First-principles data

[r2SCAN with HSE06 band edges] ζ-Nb₂O₅, Ag_Nb (remark: less sure for a partly filled d or f shell; the host's gap is unsure): (2-/3-) defect level above the top of the valence band = 2.09 eV, (2-/3-) defect level below the bottom of the conduction band = 1.97 eV, (3-/4-) defect level above the top of the valence band = 2.71 eV, (3-/4-) defect level below the bottom of the conduction band = 1.35 eV
[r2SCAN molecular dynamics] AlF₃ (aluminum fluoride), struck Al lattice atom, α-AlF3 structure, bonded to 6 F, 176-atom cell at 0 K, kicked about 3° off [10-10], 40° from pointing at a bonded neighbour, on a line that passes 1.1 Å from the F atom 1.4 Å ahead (remark: not checked against measurements): stored energy E_stored of the relaxed displacement damage from a primary knock-on atom of 81 eV = 7.59 eV, stored energy E_stored of the relaxed displacement damage from a primary knock-on atom of 88.7 eV = 11.89 eV
[r2SCAN with half a core hole] amorphous In-Ga-Zn oxide (In:Ga:Zn = 2:1:1), O atom (neighbours Ga at 1.82 Å (which has 4 O), In at 2.13 Å (6 O), In at 2.31 Å (5 O); 2.36 Å from the defect) at an O vacancy (charge 0; the missing O was bonded to 2 Ga and 1 Zn; nearest metals Ga at 1.4 Å, Ga at 1.5 Å, Zn at 2.1 Å, Ga at 2.8 Å and Ga at 3.7 Å), 1 eV broadening, energy scale calibrated to ZnO's measured peak (remark: not checked against measurements; a learned potential made the glass): O K-edge peak absorption cross section (single peak) = 1.20 Mb
[r2SCAN+rVV10] one Ne atom on free-standing monolayer h-BN with a triangular nine-atom hole (six B and three N) whose 9 rim atoms each carry one H, at the transition state for passing through: opening enlargement, mean lateral displacement of the nearest N atoms away from the guest = 0.02 angstrom